{"compound": "CH3CH(CH3)NHCCH adsorbed on CoSi(100) exposing both Co and Si atoms", "method": "rev-vdW-DF2", "remark": "this method missed its lab check", "adsorption energy (negative if bound) [eV]": -2.87, "formation energy (against CH4(g), NH3(g) and H2(g)) [eV]": 4.13}
{"compound": "initially bare TiN(100) after substitution of 1.4 N/nm² by O", "system": "removal of one surface atom as Ti(g), 0.71 nm² cell", "method": "RPBE//r2SCAN+rVV10", "remark": "not checked against measurements; an upper bound", "removal energy (at the easiest site found, with any ligands taken from the surface) [eV]": 7.48}
{"compound": "Re/W(211) (single adatom)", "method": "transition-state theory on PBEsol", "remark": "the same calculation in r2SCAN+rVV10 missed its lab check on barriers", "rate per path of hopping in the easiest direction (25 °C) [s⁻¹]": 0.00067, "rate per path of hopping in the easiest direction (100 °C) [s⁻¹]": 0.87, "rate per path of hopping in the easiest direction (250 °C) [s⁻¹]": 3100, "rate per path of hopping in the easiest direction (400 °C) [s⁻¹]": 290000}
{"compound": "amorphous SiO2 surface bearing 4.1 OH groups per nm²", "system": "reaction Mo(CO)6 → Mo(CO)5* + CO at a full inhibitor layer of butanoic acid (bound by nPrCOOH + OH* → C4H7O2* + H2O; 3.4 per nm²), less one molecule per cell,, 1.45 nm² cell, gas at 10 Pa", "method": "transition-state theory on optB88-vdW//r2SCAN+rVV10", "remark": "not checked against measurements; one patch of a glass that a learned potential made; the slab has a lower form; with estimated vibrations", "log10 of the net rate per site in s⁻¹, ignoring competing reactions (150 °C)": -4.9, "log10 of the net rate per site in s⁻¹, ignoring competing reactions (250 °C)": -4.0, "log10 of the net rate per site in s⁻¹, ignoring competing reactions (350 °C)": -3.4}
{"compound": "O_i at the (10-12) twin boundary in WC-type TaN", "system": "one solute atom per 0.69 nm²", "method": "PBEsol", "remark": "not checked against measurements", "segregation energy from an interstitial site in bulk TaN (negative if bound) (most stable site) [eV]": -3.37}
{"compound": "bond-breaking step that turns adsorbed CH3CCHCCH2 into adsorbed CH2CCHCCH2 plus hydrogen adatom on Al/Sc-terminated Al3Sc(111)", "method": "optB88-vdW//rev-vdW-DF2", "remark": "not checked against measurements", "reaction energy (each species adsorbed separately) [eV]": 0.24}
{"compound": "iron-doped ZrO2 in the polar Pca2_1 phase, Fe on 12.5% of cation sites with compensating V_O on 3.12% of O sites", "system": "stress-free, one quasi-random Zr28Fe4O62 cell", "method": "HSE06", "remark": "not checked against measurements; the polar phase is strongly distorted", "calculated band gap (counting any defect levels) [eV]": 3.64}
{"compound": "gas-phase ion-pair formation e⁻ + BH2(SMe) → BH2⁺ + SMe⁻ + e⁻", "method": "B2GP-PLYP-D3(BJ)//ωB97X-D3(BJ)", "remark": "not checked against measurements", "thermochemical threshold energy at 0 K [eV]": 11.16}
{"compound": "CNH(ads) on Pt(111)", "method": "r2SCAN+rVV10//rev-vdW-DF2", "remark": "the same calculation in rev-vdW-DF2 missed its lab check", "formation energy (against CH4(g), NH3(g) and H2(g)) [eV]": 1.76}
{"compound": "silicon (100) surface in the 2×1 reconstruction with one fluorine atom bonded to each dimer atom", "system": "C atom (in C2H5; bonded to 3 H and C) of reacted GaEt3 (split into C4H10FGa (with F from the slab, with no bond to the surface) and C2H5 (on Si)), coverage 0.85 per nm²", "method": "r2SCAN ΔSCF on r2SCAN+rVV10 geometries", "remark": "not checked against measurements; other products may be lower", "core-level C 1s binding-energy shift (relative to C bonded to 3 H and C in gaseous GaEt3) [eV]": 0.20, "initial-state part of the C 1s shift (relative to C bonded to 3 H and C in gaseous GaEt3) [eV]": 1.66, "final-state (screening) part of the C 1s shift (relative to C bonded to 3 H and C in gaseous GaEt3) [eV]": -1.46}
{"compound": "zinc-blende AlAs", "space_group": "F-43m", "system": "Se on As's site, charge +1, no free-carrier scattering, 1e20 defects/cm³", "method": "r2SCAN + T-matrix and Boltzmann transport", "remark": "this method missed its lab check on dopants that give free carriers; the change in the bonds probably reaches beyond the atoms calculated", "mean phonon-defect scattering rate from the mass change alone (0.5 THz) [ns⁻¹]": 4.6e-05, "mean phonon-defect scattering rate from the mass change alone (1 THz) [ns⁻¹]": 0.00083, "mean phonon-defect scattering rate from the mass change alone (1.5 THz) [ns⁻¹]": 0.0053, "mean phonon-defect scattering rate from the mass change alone (2 THz) [ns⁻¹]": 0.025, "mean phonon-defect scattering rate from the mass change alone (3 THz) [ns⁻¹]": 0.27, "mean phonon-defect scattering rate from the mass change alone (4 THz) [ns⁻¹]": 0.26}
{"compound": "an isolated pair of neutral Kr and Hg atoms", "system": "lowest electronic state found, the interaction energy over the bare nuclei's repulsion", "method": "scalar-relativistic r2SCAN", "remark": "not checked against measurements", "screening function (0.8 Å apart)": 0.0125, "screening function (0.9 Å apart)": 0.00872, "screening function (1 Å apart)": 0.00609, "screening function (1.1 Å apart)": 0.00430, "screening function (1.2 Å apart)": 0.00309, "screening function (1.3 Å apart)": 0.00224}
{"compound": "bare Mo(110)", "system": "etch step ClF3(g) → Cl (on 3 Mo) + 3 F (each on 3 Mo) (ClF3 breaking its Cl-F bond), 1.12 nm² cell", "method": "r2SCAN+rVV10", "remark": "not checked against measurements; no saddle was found", "activation barrier (from the start of the path) [eV]": 0.00}
{"compound": "Ni + Br system (two neutral atoms in free space)", "system": "lowest electronic state found, head-on collision, by centre-of-mass energy", "method": "scalar-relativistic PBE0", "remark": "not checked against measurements", "distance of closest approach (at 1000 eV) [Å]": 0.575, "distance of closest approach (at 3000 eV) [Å]": 0.3997}
{"compound": "amorphous Al2O3 with 7.2 F/nm²", "system": "reaction Al* + 3 F* + 2 Sn(acac)2(g) → Al vacancy + AlF(acac)2(g) + 2 SnF(acac)(g) at a top Al atom (originally bonded to 2 O and 2 F), 1.11 nm² cell", "method": "ωB97M-V//r2SCAN+rVV10", "remark": "r2SCAN+rVV10 missed its lab check on which materials etch; one patch of a glass that a learned potential made; the surface is metastable, as it has a lower form", "overall reaction energy per atom removed [eV]": 1.68}
{"compound": "amorphous TiO2 surface bearing 4.1 OH groups per nm²", "system": "reaction O-H* + MoO2(acac)2 → O-MoO(OH)(acac)2* (MoO2(acac)2 = bis(acetylacetonato)dioxomolybdenum), 1.46 nm² cell", "method": "rev-vdW-DF2//r2SCAN+rVV10", "remark": "r2SCAN+rVV10 missed its lab check on barriers; a higher saddle may lie on the way; a lower path may exist; a lower, reacted state exists; one patch of a glass that a learned potential made", "activation barrier (from the adsorbed state) [eV]": 1.21}